an Al adatom at a close-packed step edge on Al(100) was studied in transition-state theory on PBEsol with r2SCAN+rVV10's prefactor (remark: the same calculation in r2SCAN+rVV10 missed its lab check on barriers), where its rate per path of hopping along the step's foot (25 °C) equals 1.3e+08 s⁻¹, its rate per path of hopping along the step's foot (100 °C) equals 1.1e+09 s⁻¹, its rate per path of hopping along the step's foot (250 °C) equals 1.3e+10 s⁻¹ and its rate per path of hopping along the step's foot (400 °C) equals 5e+10 s⁻¹. Within DFT-r2SCAN, a V_Si-V_Si pair in 4H-SiC (h-site Si next to h-site Si, N↑ − N↓ equivalent to 6 μB with defect charge -2 and 5 μB with defect charge -3, not the ground-state form but a metastable one at charge -2) (remark: the same atoms are lower as another defect; the spin is unsure; the pair isn't bound at some charges; such values missed their lab check) is found to have an emission width at 0 K (electron capture at charge -2) of 0.31 eV and an emission width at 0 K (hole capture at charge -3) of 0.31 eV. The reaction HfCp(NMe2)3 → Hf(C5H5)(NMe2)2* + NMe2* (HfCp(NMe2)3 = (cyclopentadienyl)tris(dimethylamido)hafnium) at a full inhibitor layer of methanesulfonic acid (bound by MeSO3H → CH3SO3* + ½ H2; 5.7 per nm²), less one molecule per cell, on bare Ru(0001) (1.57 nm² cell, gas at 10 Pa) was studied in transition-state theory on r2SCAN+rVV10 (remark: not checked against measurements; a structure isn't fully relaxed; from a constrained structure, not a true saddle; the final products' energy is unknown; the inhibitors move aside, over an unknown barrier; with estimated vibrations), where its log10 of the net rate per site in s⁻¹, ignoring competing reactions (150 °C) equals -48.3, its log10 of the net rate per site in s⁻¹, ignoring competing reactions (250 °C) equals -40.4 and its log10 of the net rate per site in s⁻¹, ignoring competing reactions (350 °C) equals -35.0. an isolated V⁰–Ni⁰ atom pair (lowest-lying state found, central collision (b = 0), energy in the centre-of-mass frame) was studied in scalar-relativistic Hartree-Fock (remark: not checked against measurements), where its distance of closest approach (at 3000 eV) equals 0.3545 Å.